Calculated properties

| Compound | Symmetry | System | Functional | Remark | Result |
|---|---|---|---|---|---|
| Sr$_{6}$SnSiNF | F$\bar{4}$3m | - | HSE06 hybrid DFT | - | lowest optical phonon frequency at Γ (imaginary shown as negative) -37.70 cm⁻¹ |
| Sc3Co2Ga | P4/mmm | no spin | GGA-PBEsol | - | electronic density of states near the Fermi level (within about 0.4 eV) 0.625 states/eV per atom; ΔE vs. the FM-initialized calculation 5.23 meV per Co atom |
| Mg$_{2}$AlTaO$_{6}$ | R3 | - | MACE-MPA-0 (machine-learned potential) | - | Voigt–Reuss–Hill shear modulus 96.10 GPa; Young's modulus (Voigt–Reuss–Hill average) 244.5 GPa; elastic constant C$_{11}$ 325.7 GPa; elastic constant C$_{12}$ 122.0 GPa; elastic constant C$_{13}$ 103.0 GPa; elastic constant C$_{33}$ 303.0 GPa |
| Pb$_{2}$MgZn$_{3}$S$_{6}$ | Pm | - | PBE0-1/3 | - | theoretical smallest direct gap 3.591 eV |
| BaSrAu$_{3}$Pb$_{4}$As | Pmm2 | with the lattice vectors of BaSrAu$_{3}$Al$_{4}$As | GGA-PBEsol | doubtful | electronic density of states near the Fermi level (within about 0.2 eV) 0.320 states/eV per atom |
| cobalt distannide | I4/mcm | under biaxial strain of +1.6% in the (100) plane | rSCAN | - | theoretical band gap E$_{g}$ 0.00 eV |
| diphosphorus trisulfide | Pnma | - | PET-OMat-S+D3(BJ) (machine-learned potential) | - | Voigt–Reuss–Hill shear modulus 8.77 GPa; Young's modulus (Voigt–Reuss–Hill average) 23.34 GPa; ν (Hill average) 0.330 |
| BaAg$_{2}$Ga | R$\bar{3}$m | - | GGA-PBEsol | - | V/N 25.7 Å³ per atom |